amorphous In-Ga oxide (In:Ga = 1:2), O atom (neighbours Ga at 1.86 Å (which has 4 O), Ga at 1.90 Å (5 O), In at 2.07 Å (5 O); 3.8 Å from the defect) at an O vacancy (charge 0; the missing O was bonded to 1 In and 2 Ga; nearest metals Ga at 1.7 Å, In at 1.8 Å, Ga at 2.4 Å, Ga at 3.4 Å and Ga at 3.4 Å), 1 eV broadening, energy scale calibrated to ZnO's measured peak by LAK with a full core hole on r2SCAN geometries (remark: such values missed their lab check; a learned potential made the glass; it may ionize in a larger cell) → O K-edge onset energy (σ = 0.25 Mb) 532.66 eV, centre of gravity of the oxygen K-edge X-ray absorption spectrum over 528–548 eV 538.89 eV, O K-edge NEXAFS peak energy (sole peak) 536.4 eV
amorphous phase of In-Ga-Zn-O with 3:2:1 cation stoichiometry, O atom (neighbours In at 2.02 Å (which has 4 O), In at 2.07 Å (5 O), In at 2.19 Å (5 O); 2.58 Å from the defect) at an O vacancy (charge +2; the missing O was bonded to 4 In; nearest metals In at 2.3 Å, In at 2.5 Å, In at 2.6 Å, In at 2.9 Å and In at 3.2 Å), broadening of 1 eV, energy axis shifted so the ZnO peak matches experiment by LAK with a full core hole on r2SCAN geometries (remark: such values missed their lab check; a learned potential made the glass) → O K-edge onset energy (σ = 0.25 Mb) 530.30 eV, centre of gravity of the oxygen K-edge X-ray absorption spectrum over 528–548 eV 538.07 eV, energy position of peak 1 of 4 in the O K-edge X-ray absorption near-edge structure 532.2 eV, hν at the 2nd of 4 O K-edge absorption maxima 536.2 eV, photon energy at the 3rd of 4 O K-edge absorption maxima 538.8 eV, energy of the 4th of 4 peaks in the oxygen K-edge X-ray absorption spectrum 540.7 eV
amorphous Ga-Zn-O with Ga:Zn = 2:1, O atom (neighbours Ga at 1.84 Å (which has 4 O), Ga at 1.84 Å (5 O), Zn at 2.05 Å (4 O)), quenched structure 5, no defects, broadening of 1 eV, energy axis shifted so the ZnO peak matches experiment by LAK with a full core hole on r2SCAN geometries (remark: such values missed their lab check; a learned potential made the glass) → O K-edge onset energy (σ = 0.25 Mb) 532.34 eV, centre of gravity of the oxygen K-edge X-ray absorption spectrum over 528–548 eV 538.67 eV, energy position of peak 1 of 2 in the O K-edge X-ray absorption near-edge structure 534.9 eV, hν at the 2nd of 2 O K-edge absorption maxima 537.8 eV
amorphous phase of In-Ga-Zn-O with 2:1:3 cation stoichiometry, O atom (neighbours Zn at 1.98 Å (which has 4 O), In at 2.05 Å (4 O), In at 2.22 Å (6 O); 2.28 Å from the defect) at an O vacancy (charge +2; the missing O was bonded to 3 In and 1 Zn; nearest metals Zn at 2.1 Å, In at 2.2 Å, In at 2.4 Å, In at 2.6 Å and In at 3.5 Å), broadening of 1 eV, energy axis shifted so the ZnO peak matches experiment by LAK with a full core hole on r2SCAN geometries (remark: such values missed their lab check; a learned potential made the glass; includes a lasting rearrangement of the glass) → O K-edge onset energy (σ = 0.25 Mb) 531.07 eV, centre of gravity of the oxygen K-edge X-ray absorption spectrum over 528–548 eV 538.11 eV, energy position of peak 1 of 4 in the O K-edge X-ray absorption near-edge structure 532.3 eV, hν at the 2nd of 4 O K-edge absorption maxima 534.3 eV, photon energy at the 3rd of 4 O K-edge absorption maxima 539.8 eV, energy of the 4th of 4 peaks in the oxygen K-edge X-ray absorption spectrum 545.2 eV
amorphous phase of In-Ga-Zn-O with 1:2:1 cation stoichiometry, O atom (neighbours Ga at 1.95 Å (which has 4 O), Zn at 2.07 Å (3 O), Zn at 2.09 Å (5 O), In at 2.11 Å (4 O); 2.42 Å from the defect) at an O vacancy (charge 0; the missing O was bonded to 1 In, 1 Ga and 1 Zn; nearest metals Ga at 1.6 Å, Zn at 1.8 Å, In at 2.5 Å, Zn at 3.2 Å and Ga at 3.3 Å), broadening of 1 eV, energy axis shifted so the ZnO peak matches experiment by r2SCAN with a full core hole (remark: such values missed their lab check; a learned potential made the glass) → O K-edge onset energy (σ = 0.25 Mb) 531.18 eV, centre of gravity of the oxygen K-edge X-ray absorption spectrum over 528–548 eV 538.57 eV, energy position of peak 1 of 3 in the O K-edge X-ray absorption near-edge structure 531.6 eV, hν at the 2nd of 3 O K-edge absorption maxima 534.8 eV, photon energy at the 3rd of 3 O K-edge absorption maxima 541.1 eV
amorphous In-Ga oxide (In:Ga = 3:1), O atom (neighbours In at 2.13 Å (which has 6 O), In at 2.14 Å (6 O), In at 2.14 Å (6 O), In at 2.30 Å (6 O)), defect-free, quenched sample 5, 1 eV broadening, energy scale calibrated to ZnO's measured peak by r2SCAN with half a core hole (remark: such values missed their lab check; a learned potential made the glass) → O K-edge onset energy (σ = 0.25 Mb) 531.52 eV, centre of gravity of the oxygen K-edge X-ray absorption spectrum over 528–548 eV 538.42 eV, energy position of peak 1 of 3 in the O K-edge X-ray absorption near-edge structure 533.3 eV, hν at the 2nd of 3 O K-edge absorption maxima 538.4 eV, photon energy at the 3rd of 3 O K-edge absorption maxima 540.0 eV
amorphous In-Zn-O with In:Zn = 1:2, O atom (of a hydroxyl; neighbours Zn at 2.05 Å (which has 4 O), Zn at 2.10 Å (5 O), In at 2.30 Å (6 O); H at 0.969 Å; 0.97 Å from the defect) at interstitial H (charge +1; as a hydroxyl; nearest metals Zn at 2.4 Å, Zn at 2.5 Å, Zn at 2.6 Å, Zn at 2.7 Å and In at 2.7 Å), broadening of 1 eV, energy axis shifted so the ZnO peak matches experiment by r2SCAN with half a core hole (remark: such values missed their lab check; a learned potential made the glass) → O K-edge onset energy (σ = 0.25 Mb) 533.42 eV, centre of gravity of the oxygen K-edge X-ray absorption spectrum over 528–548 eV 539.95 eV, energy position of peak 1 of 4 in the O K-edge X-ray absorption near-edge structure 535.1 eV, hν at the 2nd of 4 O K-edge absorption maxima 539.4 eV, photon energy at the 3rd of 4 O K-edge absorption maxima 543.5 eV, energy of the 4th of 4 peaks in the oxygen K-edge X-ray absorption spectrum 546.0 eV
amorphous InGaZnO4 of low density (5.53 g/cm³), O atom (neighbours Ga at 1.91 Å (which has 4 O), Zn at 1.98 Å (4 O), Zn at 2.12 Å (4 O), Zn at 2.13 Å (5 O); 2.46 Å from the defect) at an O vacancy (charge +2; the missing O was bonded to 1 In, 1 Ga and 2 Zn; nearest metals Zn at 1.5 Å, Ga at 2.3 Å, In at 2.4 Å, Ga at 3.2 Å and Zn at 3.3 Å), 1 eV broadening, energy scale calibrated to ZnO's measured peak by r2SCAN with half a core hole (remark: such values missed their lab check; a learned potential made the glass) → O K-edge onset energy (σ = 0.25 Mb) 531.95 eV, centre of gravity of the oxygen K-edge X-ray absorption spectrum over 528–548 eV 538.60 eV, energy position of peak 1 of 2 in the O K-edge X-ray absorption near-edge structure 536.1 eV, hν at the 2nd of 2 O K-edge absorption maxima 538.7 eV